First-principles data

crystal	system	method	remark	Ru 3d5/2 binding energy shift relative to the substrate peak [eV]
clean RuAl(110)	surface Ru atom (bonded to H, 6 Al and 4 Ru, and to C and Ru of the adsorbate; 0.1 Å above the adsorbate-free surface's top heavy atom) beside intact adsorbed Ru(EtCp)2, 1.00 nm⁻² coverage	PBEsol ΔSCF on r2SCAN+rVV10 geometries	its lab check passed, but had no case like this; partly dissociated, with a bond stretched by over 18%; at best metastable, as a reacted form is lower	0.29